Simulation summary

Calculations on the 8-formula-unit CaTiO₃ perovskite supercell with 4 Bi substituted for Ca and 4 Sc for Ti (one SQS, stress-free, space group Cc, pseudocubic axes a ≤ b ≤ c, single domain at 0 K and fixed strain) with r2SCAN+rVV10 with PBEsol's Born charges and ε∞ (remark: this method missed its lab check; the perovskite cell's tilts and polarity may come from its cation order; the cell is polar, so this may be a frozen ferroelectric's response; r2SCAN+rVV10 overestimates undoped CaTiO3's permittivity) yield a c-axis relative permittivity between −1 and +1 MV/cm of 50.0, an induced polarization at 1 MV/cm in the stiffer direction along the c axis of 4.27 μC/cm2, a capacitive energy density on charging to 1 MV/cm along +c or −c, whichever is dielectrically stiffer of 2.14 J/cm³, a P_ind (1 MV/cm, c axis, softer polarity) of 4.41 μC/cm2 and an ESD at 1 MV/cm (along c, softer polarity) of 2.22 J/cm³.
Calculations on an anatase cell of 16 TiO₂ units with Zn occupying 1 of the Ti sites and 1 of the interstitial sites (most stable ordering found, fully relaxed to zero stress, SG Pmm2, axes of the undistorted anatase cell with a ≤ b, monodomain at 0 K, constant strain) with r2SCAN+rVV10 with PBEsol's Born charges and ε∞ (remark: this method missed its lab check; functionals give different space groups; the cell is polar, so this may be a frozen ferroelectric's response) yield a large-signal permittivity along a over ±1 MV/cm of 80.2, an induced polarization P_ind (1 MV/cm, E ∥ a) of 7.01 μC/cm2 and a dielectric energy density under a field of 1 MV/cm applied along a of 2.99 J/cm³.
With GGA-PBEsol, we obtain for anatase TiO2 with 3 Ta for Ti and 1 Li for Ti in 16 formula units (lowest arrangement found, stress-free, space group Pmm2, the ideal anatase cell's axes a ≤ b, single domain at 0 K and fixed strain) (remark: the same calculation in r2SCAN+rVV10 missed its lab check; the cell is polar, so this may be a frozen ferroelectric's response) a relative permittivity ε_r in the b direction from the D–E chord between ±1 MV/cm of 85.9, a field-induced polarization along b at 1 MV/cm of 7.51 μC/cm2 and a b-axis energy storage density (ESD) at 1 MV/cm of 3.27 J/cm³.
Calculations on the 8-formula-unit BaTiO₃ perovskite supercell with 2 Na substituted for Ba and 2 Ta for Ti (single SQS realization, stress-free, space group Cm, pseudocubic a ≤ b ≤ c, single-domain, 0 K, fixed-strain (clamped) response) with GGA-PBEsol (remark: the same calculation in r2SCAN+rVV10 missed its lab check; seems to include a switch that may be irreversible; the cell is polar, so this may be a frozen ferroelectric's response) yield a relative permittivity ε_r in the b direction from the D–E chord between ±1 MV/cm of 204, an electric-field-induced polarisation at 1 MV/cm along the stiffer of +b and −b of 6.29 μC/cm2, a stored energy density at 1 MV/cm along the b axis for the stiffer field polarity of 2.97 J/cm³, a P(1 MV/cm) − P(0) along the softer sense of b of 29.74 μC/cm2 and a charged energy density for a b-axis field of 1 MV/cm with the dielectrically softer polarity of 6.91 J/cm³.